LAK on r2SCAN geometries gives an O atom (bonded to 2 In and 1 Ga at 1.88 to 2.17 Å) in amorphous In-Ga-O with In:Ga = 1:1 (melt-quench model no. 8, without defects) (remark: such values missed their lab check; a learned potential made the glass) a NQCC C_Q for ¹⁷O of 5.19 MHz.

LAK on r2SCAN geometries predicts that an O atom (bonded to 3 Ga; 2.46 Å from the defect) at interstitial H (charge -1; as a hydroxyl; nearest metals Ga at 2.4 Å, Ga at 2.6 Å, Ga at 2.7 Å, Ga at 2.7 Å and Ga at 2.8 Å) in amorphous In-Ga oxide (In:Ga = 1:5) (remark: such values missed their lab check; a learned potential made the glass; metals trap two of the electrons, and in HSE06 such forms are almost never as stable as charge +1) has a NQCC C_Q for ¹⁷O of 4.61 MHz.

HSE06 on r2SCAN geometries predicts that an O atom (bonded to 3 In and 1 Zn; 2.65 Å from the defect) at an O vacancy with one H 2.9 Å away (charge -1; as H on metal; the missing O was bonded to 2 In, 1 Ga and 1 Zn; the metals nearest to the vacant site are Ga at 1.4 Å, In at 2.0 Å, In at 2.2 Å, Zn at 2.4 Å and Ga at 3.2 Å) in amorphous oxide with a metal composition of In:Ga:Zn = 3:1:1 (remark: such values missed their lab check; a learned potential made the glass; the structure isn't a minimum in HSE06; it may ionize in a larger cell; metals trap two of the electrons, and in HSE06 such forms are almost never as stable as charge +1) has a NQCC C_Q for ¹⁷O of -2.64 MHz.

r2SCAN gives an O atom (bonded to 2 In and 1 Zn; 2.89 Å from the defect) at an O vacancy (charge 0; the missing O was bonded to 1 In, 1 Ga and 1 Zn; nearest metals Ga at 1.6 Å, In at 1.6 Å, Zn at 2.0 Å, In at 3.3 Å and Zn at 3.4 Å) in amorphous oxide with a metal composition of In:Ga:Zn = 2:1:2 (remark: such values missed their lab check; a learned potential made the glass) a NQCC C_Q for ¹⁷O of 5.56 MHz and a η_Q of 0.51.

r2SCAN predicts that an O atom (bonded to 4 In; 3.29 Å from the defect) at an O vacancy (charge +2; the missing O was bonded to 1 In and 2 Ga; nearest metals Ga at 2.1 Å, Ga at 2.2 Å, In at 2.3 Å, Ga at 3.2 Å and In at 3.5 Å) in amorphous In-Ga-O with In:Ga = 2:1 (remark: such values missed their lab check; a learned potential made the glass) has a NQCC C_Q for ¹⁷O of 1.80 MHz and a η_Q of 0.78.

LAK on r2SCAN geometries predicts that an O atom (bonded to 1 Ga and 2 Zn; 3.36 Å from the defect) at an O vacancy holding one H (charge -1; as H on metal; the missing O was bonded to 4 Zn; nearest metals Zn at 1.6 Å, Zn at 1.8 Å, Zn at 1.8 Å, Zn at 2.5 Å and Zn at 3.4 Å) in amorphous Ga-Zn-O with Ga:Zn = 1:5 (remark: such values missed their lab check; a learned potential made the glass; metals trap two of the electrons, and in HSE06 such forms are almost never as stable as charge +1) has a NQCC C_Q for ¹⁷O of 4.02 MHz.

r2SCAN gives an O atom (bonded to 1 In, 1 Ga and 1 Zn; 3.56 Å from the defect) at an O vacancy (charge 0; the missing O was bonded to 3 In; nearest metals In at 1.9 Å, In at 1.9 Å, In at 2.5 Å, In at 3.0 Å and Ga at 3.4 Å) in amorphous In-Ga-Zn oxide (In:Ga:Zn = 3:2:1) (remark: such values missed their lab check; a learned potential made the glass) a NQCC C_Q for ¹⁷O of 6.21 MHz and a η_Q of 0.26.

LAK on r2SCAN geometries gives an O atom (bonded to 4 In at 2.07 to 2.22 Å) in amorphous In-Zn oxide (In:Zn = 2:1) (defect-free, quenched sample 4) (remark: such values missed their lab check; a learned potential made the glass; the sign means little, as η is near 1) a NQCC C_Q for ¹⁷O of 1.22 MHz.

LAK on r2SCAN geometries gives an O atom (bonded to 4 In at 2.10 to 2.46 Å) in amorphous In-Zn-O with In:Zn = 5:1 (melt-quench model no. 6, without defects) (remark: such values missed their lab check; a learned potential made the glass) a NQCC C_Q for ¹⁷O of 3.75 MHz.

LAK on r2SCAN geometries predicts that an O atom (bonded to 1 Ga and 2 Zn; 3.08 Å from the defect) at interstitial H (charge -1; as a hydroxyl; nearest metals Ga at 2.5 Å, Zn at 2.6 Å, Ga at 2.7 Å, Zn at 2.7 Å and Zn at 2.7 Å) in amorphous Ga-Zn-O with Ga:Zn = 1:2 (remark: such values missed their lab check; a learned potential made the glass; metals trap two of the electrons, and in HSE06 such forms are almost never as stable as charge +1) has a NQCC C_Q for ¹⁷O of 2.41 MHz.

LAK on r2SCAN geometries gives an O atom (bonded to 1 In and 3 Zn; 3.06 Å from the defect) at an O vacancy holding one H (charge +1; as H on metal; the missing O was bonded to 3 In and 2 Zn; nearest metals Zn at 1.9 Å, In at 2.1 Å, In at 2.5 Å, In at 2.7 Å and Zn at 2.7 Å) in amorphous In-Zn oxide (In:Zn = 1:2) (remark: such values missed their lab check; a learned potential made the glass) a NQCC C_Q for ¹⁷O of 2.38 MHz.

r2SCAN with semicore states gives an O atom (bonded to 3 Ga at 1.84 to 1.91 Å) in amorphous Ga-Zn-O with Ga:Zn = 2:1 (melt-quench model no. 8, without defects) (remark: such values missed their lab check; a learned potential made the glass) a NQCC C_Q for ¹⁷O of 5.21 MHz.

r2SCAN predicts that an O atom (bonded to 4 In; 2.55 Å from the defect) at interstitial H (charge +1; as a hydroxyl; nearest metals In at 2.4 Å, In at 2.6 Å, In at 2.7 Å, In at 2.9 Å and In at 3.0 Å) in amorphous-phase In2O3 (remark: such values missed their lab check; a learned potential made the glass) has a NQCC C_Q for ¹⁷O of -1.62 MHz and a η_Q of 0.48.

HSE06 on r2SCAN geometries gives an O atom (bonded to 3 In and 1 Zn; 2.88 Å from the defect) at an O vacancy holding one H (charge -1; as H on metal; the missing O was bonded to 3 In; nearest metals In at 2.0 Å, In at 2.1 Å, In at 2.3 Å, In at 3.1 Å and In at 3.3 Å) in amorphous In-Ga-Zn oxide (In:Ga:Zn = 4:1:1) (remark: such values missed their lab check; a learned potential made the glass; metals trap two of the electrons, and in HSE06 such forms are almost never as stable as charge +1; includes a lasting rearrangement of the glass) a NQCC C_Q for ¹⁷O of -2.26 MHz.

HSE06 on r2SCAN geometries gives an O atom (neighbours Zn at 1.91 Å (which has 4 O), Zn at 1.92 Å (4 O), Zn at 1.95 Å (4 O), Zn at 2.49 Å (5 O); 2.72 Å from the defect) at interstitial H (charge -1; as H on metal; nearest metals Zn at 1.6 Å, Zn at 1.9 Å, Zn at 2.1 Å, Zn at 3.0 Å and Zn at 3.1 Å) in amorphous In-Zn-O with In:Zn = 1:5 (remark: such values missed their lab check; a learned potential made the glass; usually not the lowest form at this charge) a NQCC C_Q for ¹⁷O of -3.93 MHz and a η_Q of 0.67.

LAK on r2SCAN geometries predicts that an O atom (bonded to 3 Ga and 1 Zn at 1.83 to 2.21 Å) in amorphous Ga-Zn-O with Ga:Zn = 1:1 (melt-quench model no. 3, without defects) (remark: such values missed their lab check; a learned potential made the glass; the sign means little, as η is near 1) has a NQCC C_Q for ¹⁷O of -2.88 MHz.

HSE06 on r2SCAN geometries gives an O atom (bonded to 3 In and 1 Ga; 3.24 Å from the defect) at interstitial H (charge -1; as a hydroxyl; nearest metals In at 2.5 Å, In at 2.6 Å, In at 2.8 Å, In at 3.0 Å and In at 3.3 Å) in amorphous In-Ga-O with In:Ga = 3:1 (remark: such values missed their lab check; a learned potential made the glass; it may ionize in a larger cell; metals trap two of the electrons, and in HSE06 such forms are almost never as stable as charge +1) a NQCC C_Q for ¹⁷O of -1.62 MHz.

r2SCAN predicts that an O atom (bonded to 2 In and 1 Zn; 3.76 Å from the defect) at an O vacancy (charge +2; the missing O was bonded to 2 In and 2 Zn; nearest metals In at 2.1 Å, In at 2.2 Å, Zn at 2.4 Å, Zn at 2.7 Å and Zn at 3.3 Å) in amorphous In-Zn-O with In:Zn = 1:1 (remark: such values missed their lab check; a learned potential made the glass) has a NQCC C_Q for ¹⁷O of 5.22 MHz and a η_Q of 0.58.

r2SCAN with semicore states gives an O atom (bonded to 1 Ga and 3 Zn at 1.89 to 2.06 Å) in amorphous oxide with a metal composition of In:Ga:Zn = 1:3:2 (melt-quench model no. 8, without defects) (remark: such values missed their lab check; a learned potential made the glass) a NQCC C_Q for ¹⁷O of -2.88 MHz.

r2SCAN gives an O atom (bonded to 1 Ga and 2 Zn; 3.92 Å from the defect) at an O vacancy holding two H (charge 0; as two H on metals; the missing O was bonded to 3 In and 1 Ga; nearest metals Ga at 1.9 Å, In at 2.3 Å, In at 2.4 Å, In at 2.8 Å and Zn at 3.3 Å) in amorphous InGaZnO4 of low density (5.53 g/cm³) (remark: such values missed their lab check; a learned potential made the glass; includes a lasting rearrangement of the glass) a NQCC C_Q for ¹⁷O of 4.47 MHz and a η_Q of 0.68.

LAK on r2SCAN geometries gives an O atom (bonded to 2 In and 1 Ga; 3.53 Å from the defect) at an O vacancy holding one H (charge -1; as H on metal; the missing O was bonded to 2 In and 2 Ga; nearest metals In at 1.6 Å, In at 2.1 Å, Ga at 2.2 Å, Ga at 2.3 Å and Zn at 3.4 Å) in amorphous oxide with a metal composition of In:Ga:Zn = 2:3:1 (remark: such values missed their lab check; a learned potential made the glass; metals trap two of the electrons, and in HSE06 such forms are almost never as stable as charge +1) a NQCC C_Q for ¹⁷O of 3.82 MHz.

HSE06 on r2SCAN geometries predicts that an O atom (bonded to 1 In, 1 Ga and 2 Zn; 2.88 Å from the defect) at an O vacancy holding one H (charge +1; as H on metal; the missing O was bonded to 1 In, 1 Ga and 1 Zn; nearest metals Ga at 2.1 Å, Zn at 2.1 Å, In at 2.7 Å, Ga at 2.7 Å and Zn at 3.1 Å) in amorphous oxide with a metal composition of In:Ga:Zn = 1:4:1 (remark: such values missed their lab check; a learned potential made the glass) has a NQCC C_Q for ¹⁷O of 1.85 MHz.

LAK on r2SCAN geometries gives an O atom (bonded to 3 In and 1 Zn at 2.04 to 2.22 Å) in amorphous In-Ga-Zn oxide (In:Ga:Zn = 5:1:6) (defect-free, quenched sample 5) (remark: such values missed their lab check; a learned potential made the glass) a NQCC C_Q for ¹⁷O of 2.27 MHz.

r2SCAN gives an O atom (bonded to 4 In; 3.02 Å from the defect) at interstitial H (charge -1; as a hydroxyl; nearest metals Zn at 2.5 Å, Zn at 2.6 Å, Zn at 2.6 Å, Ga at 2.7 Å and In at 2.7 Å) in amorphous oxide with a metal composition of In:Ga:Zn = 2:1:3 (remark: such values missed their lab check; a learned potential made the glass; it may ionize in a larger cell; metals trap two of the electrons, and in HSE06 such forms are almost never as stable as charge +1; the sign means little, as η is near 1) a NQCC C_Q for ¹⁷O of -1.82 MHz and a η_Q of 0.99.